Calculated properties

compound  space group  system  functional  remark  result
CoMoP2  P63/mmc  neutral Co vacancy, 32-atom cell  r2SCAN+rVV10  -  density of states within about 0.4 eV of the Fermi energy 0.349 states/eV per atom
Mo2C (molybdenum hemicarbide)  P-31m  gold on the molybdenum site, 1 in 18  hybrid DFT (HSE06)  doubtful: the cell isn't fully relaxed  density of states within about 0.4 eV of the Fermi energy 0.436 states/eV per atom
CaGaIn6  P4/mmm  neutral vacant gallium site, 32-atom cell  DFT (r2SCAN)  -  density of states within about 0.4 eV of the Fermi energy 0.448 states/eV per atom
AuBe12  I4/mmm  neutral hydrogen interstitial defect, 52-atom cell  DFT (r2SCAN)  -  density of states within about 0.4 eV of the Fermi energy 0.213 states/eV per atom
B2 InLa  -  -  OFR2  -  density of states within about 0.4 eV of the Fermi energy 0.669 states/eV per atom
CrRu3  P63/mmc  -  WC  -  density of states within about 0.4 eV of the Fermi energy 1.081 states/eV per atom
Zr5TaSb2  C2/c  As substituting for Sb, 1 in 8  r2SCAN+SOC  -  density of states within about 0.4 eV of the Fermi energy 0.761 states/eV per atom
S4Se2Sn2Ta  P-3m1  aluminum on the tin site, 1 in 8  rVV10  -  density of states within about 0.4 eV of the Fermi energy 0.370 states/eV per atom
LaIrRhSnP  P4/nmm  neutral La vacancy, 30-atom cell  vdW-DF-cx  -  density of states within about 0.4 eV of the Fermi energy 0.520 states/eV per atom
alpha-AuTi  -  -  hybrid DFT (HSE06)  -  density of states within about 0.4 eV of the Fermi energy 0.390 states/eV per atom
As3Sc10Se3  P31m  -  r2SCAN+D3(BJ)  -  density of states within about 0.4 eV of the Fermi energy 0.651 states/eV per atom
Pd7Pt2  P-62m  neutral vacant platinum site, 27-atom cell  DFT (r2SCAN)  -  density of states within about 0.4 eV of the Fermi energy 1.574 states/eV per atom
Pd4PtYb  Cmmm  -  LAK  -  density of states within about 0.4 eV of the Fermi energy 0.728 states/eV per atom
Ga2IrLa5  Pbam  neutral vacant lanthanum site (next to 1 Ir), 32-atom cell  DFT (PBEsol)  -  density of states within about 0.4 eV of the Fermi energy 1.037 states/eV per atom
Ru5Pt  P-62m  -  r2SCAN+SOC  -  density of states within about 0.4 eV of the Fermi energy 0.901 states/eV per atom
Al3NiPt2  R3m  -  DFT (PBEsol)  -  density of states within about 0.4 eV of the Fermi energy 0.506 states/eV per atom
Ge3Mg4Sr  P4/mmm  -  vdW-DF3-opt1  -  density of states within about 0.4 eV of the Fermi energy 0.190 states/eV per atom
Mo2Nb2S3Se5  P3m1  tellurium on the selenium site (site 2 of 5), 1 in 15  rVV10  -  density of states within about 0.4 eV of the Fermi energy 0.468 states/eV per atom
Sc3Te4  Cmmm  neutral vacant tellurium site (4-fold site), 28-atom cell  hybrid DFT (HSE06)  -  density of states within about 0.4 eV of the Fermi energy 0.413 states/eV per atom
BaNi2P3  P21/c  -  TASK  -  density of states within about 0.4 eV of the Fermi energy 0.228 states/eV per atom
Heusler Co2FeGe  Fm-3m  silver on the germanium site, 1 in 8  r2SCAN+rVV10  -  density of states within about 0.4 eV of the Fermi energy 0.270 states/eV per atom; spin polarization ratio near the Fermi energy 27.17 %; total magnetization of the cell 45.05 Bohr magnetons; highest spin magnetic moment among all atomic sites 3.084 Bohr magnetons
AuGeLaSr  F-43m  silicon on the germanium site, 1 in 8  SG4  -  density of states within about 0.4 eV of the Fermi energy 0.348 states/eV per atom
W2Ru5Co  Amm2  Mo substituting for W (site 1 of 2), 1 in 8  hybrid DFT (HSE06)  -  density of states within about 0.4 eV of the Fermi energy 0.612 states/eV per atom
PdSb4Si2Ti8  C2  neutral palladium on the antimony site, 30-atom cell  DFT (PBEsol)  doubtful: it relaxed to a cell whose proportions differ from the given one's by over 8%  density of states within about 0.4 eV of the Fermi energy 0.991 states/eV per atom